| Crystal | Space group | Functional | Energy difference ΔE with respect to the Pm arrangement having 56% dissimilar-atom pairs [meV per atom] |
|---|---|---|---|
| monoclinic Se1 Te1 Zn2 | Pm, monoclinic | Stillinger-Weber (force field) | 0.678 |